Within r2SCAN meta-GGA, V2FePt3 (space group Cmmm) (remark: not the ground state) is found to have a density of states N(E) averaged over approximately E<sub>F</sub> ± 0.2 eV of 0.852 states/eV per atom, a spin polarization near E<sub>F</sub> of 23.72 % and a maximum local spin moment of 3.115 Bohr magnetons. Within EV93, a (100) film of IrNi3B2 (about 11 Å thick ({111} on the underlying cubic axes), with Co for the outermost Ir) is found to have a density of states N(E) averaged over approximately E<sub>F</sub> ± 0.2 eV of 0.547 states/eV per atom, a spin polarization near E<sub>F</sub> of -12.94 % and a maximum local spin moment of 1.368 Bohr magnetons. Within HISS, ErCoSi2 (space group Cmcm) is found to have a density of states N(E) averaged over approximately E<sub>F</sub> ± 0.2 eV of 0.319 states/eV per atom, a spin polarization near E<sub>F</sub> of -3.64 % and a maximum local spin moment of 3.025 Bohr magnetons. Within BEEF-vdW, the (1 1 0) facet of orthorhombic NiGe (space group Pnma) (5.8-Å-thick slab) is found to have a density of states N(E) averaged over approximately E<sub>F</sub> ± 0.2 eV of 0.544 states/eV per atom. The (1 0 0) facet of BaMg<sub>2</sub>AuZn (space group I4mm) (4.5-Å-thick slab) was studied in optB88-vdW, where its density of states N(E) averaged over approximately E<sub>F</sub> ± 0.2 eV equals 0.669 states/eV per atom. Within r2SCAN meta-GGA, the (0001) facet of Mn<sub>2</sub>PtNi<sub>9</sub> (space group P-3m1) (6.1-Å-thick slab) is found to have a density of states N(E) averaged over approximately E<sub>F</sub> ± 0.2 eV of 1.028 states/eV per atom, a spin polarization near E<sub>F</sub> of -58.92 % and a maximum local spin moment of 3.962 Bohr magnetons. The (0 1 0) facet of Ta<sub>4</sub>TiC<sub>5</sub> (space group Immm) (4.4-Å-thick slab) was studied in r2SCAN meta-GGA (remark: doubtful), where its density of states N(E) averaged over approximately E<sub>F</sub> ± 0.2 eV equals 0.435 states/eV per atom. Within r2SCAN meta-GGA, the (100) surface of Ti2PtSi2 (space group P4/mbm) (9.3 Å film) is found to have a density of states N(E) averaged over approximately E<sub>F</sub> ± 0.2 eV of 0.741 states/eV per atom. Within r2SCAN meta-GGA, a (110)-oriented film of PdAl (~10 Å thick, outermost Al replaced by Zn) is found to have a density of states N(E) averaged over approximately E<sub>F</sub> ± 0.2 eV of 0.311 states/eV per atom. Within r2SCAN meta-GGA, the (1 1 0) facet of AuZnGe (space group F-43m) (4.3-Å-thick slab) (remark: doubtful) is found to have a density of states N(E) averaged over approximately E<sub>F</sub> ± 0.2 eV of 0.391 states/eV per atom. The (1 1 0) facet of LaZnSi (space group I4<sub>1</sub>md) (7.5-Å-thick slab) was studied in OFR2, where its density of states N(E) averaged over approximately E<sub>F</sub> ± 0.2 eV equals 0.599 states/eV per atom. Within r2SCAN+SOC, the (110) surface of Mg4Au3Ga (space group P4/mmm) (6.9 Å film) (remark: doubtful) is found to have a density of states N(E) averaged over approximately E<sub>F</sub> ± 0.2 eV of 0.317 states/eV per atom. The (1 0 0) facet of VIr<sub>8</sub> (space group I4/mmm) (8.1-Å-thick slab) was studied in HSE06 hybrid DFT, where its density of states N(E) averaged over approximately E<sub>F</sub> ± 0.2 eV equals 0.670 states/eV per atom. The (10-10) facet of LaPt<sub>4</sub>Zn<sub>2</sub>Al (space group R-3m) (6.2-Å-thick slab) was studied in HSE06 hybrid DFT, where its density of states N(E) averaged over approximately E<sub>F</sub> ± 0.2 eV equals 0.331 states/eV per atom. Within r2SCAN meta-GGA, a (100)-oriented film of LaPdSb<sub>2</sub> (~9 Å thick, outermost Sb replaced by Bi) is found to have a density of states N(E) averaged over approximately E<sub>F</sub> ± 0.2 eV of 0.606 states/eV per atom. The (11-20) surface of Mo2AlC (space group R3m) (4.5 Å film) was studied in HSE06 hybrid DFT, where its density of states N(E) averaged over approximately E<sub>F</sub> ± 0.2 eV equals 0.397 states/eV per atom. A (010)-oriented film of BaRh<sub>2</sub>In<sub>5</sub> (around 8 Å in thickness, indices relative to the ordered structure's axes, outermost In exchanged for Mg) was studied in DFT (PBEsol) (remark: doubtful), where its density of states N(E) averaged over approximately E<sub>F</sub> ± 0.2 eV equals 0.638 states/eV per atom. Within HSE06 hybrid DFT, the (100) surface of Sc2ZrIn (space group I4/mmm) (10.9 Å film) is found to have a density of states N(E) averaged over approximately E<sub>F</sub> ± 0.2 eV of 1.111 states/eV per atom. The (0 0 1) facet of HfCo<sub>4</sub>Ge<sub>6</sub> (space group I-42m) (4.3-Å-thick slab) was studied in HSE06 hybrid DFT, where its density of states N(E) averaged over approximately E<sub>F</sub> ± 0.2 eV equals 0.411 states/eV per atom. Within WC, a (110)-oriented film of Mg<sub>3</sub>RhCu<sub>2</sub> (~9 Å thick, outermost Mg replaced by Zn) (remark: doubtful) is found to have a density of states N(E) averaged over approximately E<sub>F</sub> ± 0.2 eV of 0.505 states/eV per atom. Within r2SCAN meta-GGA, the (001) surface of Cu2ZrTe3 (space group C2/m) (21.4 Å film) is found to have a density of states N(E) averaged over approximately E<sub>F</sub> ± 0.2 eV of 0.059 states/eV per atom. The (11-20) surface of Ti4C2SSe (space group P-6m2) (8.0 Å film) was studied in DFT-LDA, where its density of states N(E) averaged over approximately E<sub>F</sub> ± 0.2 eV equals 0.577 states/eV per atom. Within BEEF-vdW, the (001) surface of RuBiO4 (space group P21/c) (11.0 Å film) is found to have a density of states N(E) averaged over approximately E<sub>F</sub> ± 0.2 eV of 0.517 states/eV per atom. The (1 1 0) facet of Ca<sub>4</sub>AuSnN<sub>2</sub> (space group Amm2) (7.1-Å-thick slab) was studied in DFT-LDA, where its density of states N(E) averaged over approximately E<sub>F</sub> ± 0.2 eV equals 0.429 states/eV per atom.